Within r2SCAN on HSE06 geometries, the complex formed by an yttrium-for-aluminum substitution and the oxygen self-interstitial (Y_Al–O_i) in α-Al2O3 [R-3c] (charge +2, spin 1, about C1 symmetry, nucleus: O with 3 Al at 1.90 to 2.17 Å, 1 O at 2.08 Å and 1 Y at 2.35 Å, 4.87 Å from the atom with the most spin) (remark: in a test radical the isotropic part was over 25% off the all-electron value) is found to have a ¹⁷O isotropic hyperfine coupling constant of -37.3 MHz and a ¹⁷O dipolar hyperfine coupling T (A∥ = a_iso + 2T) of -42.1 MHz.
The complex formed by a silicon-for-hafnium substitution and a strontium-for-hafnium substitution (Si_Hf–Sr_Hf) in monoclinic HfO2 (charge -1, spin 1/2, about C1 symmetry, nucleus: O with 1 Si at 1.73 Å, 1 Hf at 2.26 Å and 1 Sr at 2.61 Å, 2.08 Å from the atom with the most spin) was studied in PBEsol on HSE06 geometries (remark: this charge is never the stable one), where its ¹⁷O isotropic hyperfine coupling constant equals -56.2 MHz, its ¹⁷O dipolar hyperfine coupling T (A∥ = a_iso + 2T) equals -68.0 MHz, its CQ(¹⁷O) equals 6.83 MHz and its net spin within the atom's Voronoi cell equals 0.427 electrons.